DFT results

Within DFT (PBE), a (111) film of Cu (about 10 Å thick, with Ag for the outermost Cu) is found to have a work function of 4.7 eV.